Simulation summary

RPBE on rescaled r2SCAN geometries predicts that a N interstitial in vanadium aluminum carbide [P63/mmc, hexagonal] (energetically preferred site, N with 3 Al and 2 V neighbors, NH3 as the N source, H2 released) (remark: not checked against measurements) has a solution energy (without zero-point energy) of 0.58 eV and a solution energy (with zero-point energy from r2SCAN) of 0.19 eV.
HSE06 on r2SCAN geometries predicts that an extra Ge atom in amorphous Ta3N5 (charge +2, Fermi level at mid-gap, mean over cells' lowest sites) (remark: not checked against measurements; a learned potential made the glass; charge or spin leaves the guest in some cells) has a solution energy (against a free Ge atom) of -4.76 eV.
optB86b-vdW on r2SCAN geometries gives a Cu dopant on a Si site in titanium monosilicide [Pnma, orthorhombic] (chemical-potential range limited by precipitation of the pure elements or by vacancies forming spontaneously, without other compounds as competing phases) (remark: not checked against measurements) a solution energy (Ti-rich, Cu from bulk Cu) of -0.27 eV and a solution energy (Si-rich, Cu from bulk Cu) of 1.28 eV.
r²SCAN predicts that interstitial Zn in amorphous W50Si20N30 (largest-void insertion with ionic relaxation, mean of the per-site values) (remark: not checked against measurements; a learned potential made the glass; the glass settled further at some sites) has a solution energy (against bulk Zn) of 0.72 eV.